Computed values

Crystal; Symmetry; System; Method; Remark; Result
tetragonal ordered AgIn0.5Al0.5Te2; #82; n-type carriers; HSE06+SOC; -; "Seebeck coefficient at 600 K and a carrier concentration of 1e+18 cm⁻³ -323 μV K⁻¹; Seebeck coefficient at 600 K and a carrier concentration of 1e+19 cm⁻³ -151 μV K⁻¹; Seebeck coefficient at 600 K and a carrier concentration of 1e+20 cm⁻³ -85 μV K⁻¹"
K2Mg(H2P2O7)2·2H2O; P-1; electrons; HSE06+SOC; -; "Seebeck coefficient at 600 K and a carrier concentration of 1e+18 cm⁻³ -500 μV K⁻¹; Seebeck coefficient at 600 K and a carrier concentration of 1e+19 cm⁻³ -304 μV K⁻¹; Seebeck coefficient at 600 K and a carrier concentration of 1e+20 cm⁻³ -128 μV K⁻¹"
AgAu3S2; R-3m; electrons; HSE06+SOC; -; "Seebeck coefficient at 600 K and a carrier concentration of 1e+18 cm⁻³ -474 μV K⁻¹; Seebeck coefficient at 600 K and a carrier concentration of 1e+19 cm⁻³ -286 μV K⁻¹; Seebeck coefficient at 600 K and a carrier concentration of 1e+20 cm⁻³ -147 μV K⁻¹; Seebeck coefficient at 600 K and a carrier concentration of 1e+21 cm⁻³ -93 μV K⁻¹"
TaSb2; C2/m; holes; r2SCAN+SOC; The undoped crystal's own electrons and holes change the coefficient by 10 μV/K or more up to 10²⁰ per cm³ at 300 K, up to 10²¹ at 600 K and up to 10²¹ at 900 K, and the second set's often at heavier doping and lower temperature too. Those values, of which some even have their sign reversed, hang on the overlap, and on giving electrons and holes the same relaxation time. HSE06 gives these bands no gap; "Seebeck coefficient at 600 K and a carrier concentration of 1e+18 cm⁻³ -23 μV K⁻¹; Seebeck coefficient at 600 K and a carrier concentration of 1e+19 cm⁻³ -22 μV K⁻¹; Seebeck coefficient at 600 K and a carrier concentration of 1e+20 cm⁻³ -13 μV K⁻¹; Seebeck coefficient at 600 K and a carrier concentration of 1e+21 cm⁻³ 37 μV K⁻¹"
spinel MgRh2O4; Fd-3m; electrons; r2SCAN+SOC; -; "Seebeck coefficient at 600 K and a carrier concentration of 1e+18 cm⁻³ -685 μV K⁻¹; Seebeck coefficient at 600 K and a carrier concentration of 1e+19 cm⁻³ -486 μV K⁻¹; Seebeck coefficient at 600 K and a carrier concentration of 1e+20 cm⁻³ -291 μV K⁻¹; Seebeck coefficient at 600 K and a carrier concentration of 1e+21 cm⁻³ -120 μV K⁻¹"
triclinic (UO2)2(C2O4)(OH)2·2H2O; #2; free holes; r2SCAN+SOC; -; "Seebeck coefficient at 600 K and a carrier concentration of 1e+18 cm⁻³ 749 μV K⁻¹; Seebeck coefficient at 600 K and a carrier concentration of 1e+19 cm⁻³ 551 μV K⁻¹; Seebeck coefficient at 600 K and a carrier concentration of 1e+20 cm⁻³ 352 μV K⁻¹; Seebeck coefficient at 600 K and a carrier concentration of 1e+21 cm⁻³ 151 μV K⁻¹"
tetragonal Cu2BeSiS4; #121; free holes; HSE06+SOC; -; "Seebeck coefficient at 600 K and a carrier concentration of 1e+18 cm⁻³ 655 μV K⁻¹; Seebeck coefficient at 600 K and a carrier concentration of 1e+19 cm⁻³ 457 μV K⁻¹; Seebeck coefficient at 600 K and a carrier concentration of 1e+20 cm⁻³ 266 μV K⁻¹; Seebeck coefficient at 600 K and a carrier concentration of 1e+21 cm⁻³ 122 μV K⁻¹"
GaSbS3; Pnma; electrons; r2SCAN+SOC; -; "Seebeck coefficient at 600 K and a carrier concentration of 1e+18 cm⁻³ -550 μV K⁻¹; Seebeck coefficient at 600 K and a carrier concentration of 1e+19 cm⁻³ -353 μV K⁻¹; Seebeck coefficient at 600 K and a carrier concentration of 1e+20 cm⁻³ -172 μV K⁻¹; Seebeck coefficient at 600 K and a carrier concentration of 1e+21 cm⁻³ -56 μV K⁻¹"
pyrargyrite (Ag3SbS3); R3c; electrons; r2SCAN+SOC; The undoped crystal's own electrons and holes change the coefficient by 10 μV/K or more up to 10¹⁸ per cm³ at 900 K, and the second set's often at heavier doping and lower temperature too. Those values hang on the gap, and on giving electrons and holes the same relaxation time. r2SCAN usually makes a gap too narrow. HSE06 gives these bands a gap of 1.64 eV; "Seebeck coefficient at 600 K and a carrier concentration of 1e+18 cm⁻³ -606 μV K⁻¹; Seebeck coefficient at 600 K and a carrier concentration of 1e+19 cm⁻³ -410 μV K⁻¹; Seebeck coefficient at 600 K and a carrier concentration of 1e+20 cm⁻³ -224 μV K⁻¹; Seebeck coefficient at 600 K and a carrier concentration of 1e+21 cm⁻³ -80 μV K⁻¹"
orthorhombic SrYCuSe2S; #63; free holes; HSE06+SOC; -; "Seebeck coefficient at 600 K and a carrier concentration of 1e+18 cm⁻³ 607 μV K⁻¹; Seebeck coefficient at 600 K and a carrier concentration of 1e+19 cm⁻³ 410 μV K⁻¹; Seebeck coefficient at 600 K and a carrier concentration of 1e+20 cm⁻³ 226 μV K⁻¹; Seebeck coefficient at 600 K and a carrier concentration of 1e+21 cm⁻³ 92 μV K⁻¹"
anticotunnite Na2S; -; n-type carriers; HSE06+SOC; -; "Seebeck coefficient at 600 K and a carrier concentration of 1e+18 cm⁻³ -418 μV K⁻¹; Seebeck coefficient at 600 K and a carrier concentration of 1e+19 cm⁻³ -226 μV K⁻¹; Seebeck coefficient at 600 K and a carrier concentration of 1e+20 cm⁻³ -78 μV K⁻¹"
tetragonal ThAgPO; #129; n-type carriers; r2SCAN+SOC; The undoped crystal's own electrons and holes change the coefficient by 10 μV/K or more up to 10¹⁸ per cm³ at 300 K, up to 10¹⁹ at 600 K and up to 10¹⁹ at 900 K, and the second set's often at heavier doping and lower temperature too. Those values hang on the gap, and on giving electrons and holes the same relaxation time. r2SCAN usually makes a gap too narrow. HSE06 gives these bands a gap of 0.30 eV; "Seebeck coefficient at 600 K and a carrier concentration of 1e+18 cm⁻³ -48 μV K⁻¹; Seebeck coefficient at 600 K and a carrier concentration of 1e+19 cm⁻³ -157 μV K⁻¹; Seebeck coefficient at 600 K and a carrier concentration of 1e+20 cm⁻³ -80 μV K⁻¹"